| formula | symmetry | method | result |
|---|---|---|---|
| NdIr2B2 | Fddd | r²SCAN | average linear thermal expansion coefficient at 100 K 3.5 ppm/K; average linear thermal expansion coefficient at 200 K 5.0 ppm/K; average linear thermal expansion coefficient at room temperature 5.8 ppm/K; average linear thermal expansion coefficient at 400 K 6.3 ppm/K; average linear thermal expansion coefficient at 500 K 6.6 ppm/K; average linear thermal expansion coefficient at 700 K 6.9 ppm/K |
| LaFeSi | P4/nmm | r²SCAN | average linear thermal expansion coefficient at 1000 K 11.8 ppm/K; average linear thermal expansion coefficient at 1300 K 12.0 ppm/K |
| In3AlN4 | Cm | r²SCAN | average linear thermal expansion coefficient at 1300 K 6.0 ppm/K |
| Sc2SeS2 | Immm | r²SCAN | average linear thermal expansion coefficient at 100 K 5.1 ppm/K; average linear thermal expansion coefficient at 200 K 8.6 ppm/K; average linear thermal expansion coefficient at room temperature 9.6 ppm/K; average linear thermal expansion coefficient at 400 K 10.1 ppm/K; average linear thermal expansion coefficient at 500 K 10.3 ppm/K; average linear thermal expansion coefficient at 700 K 10.5 ppm/K |
| MgPd5P | P4/mmm | r²SCAN | average linear thermal expansion coefficient at 1000 K 12.3 ppm/K; average linear thermal expansion coefficient at 1300 K 12.4 ppm/K |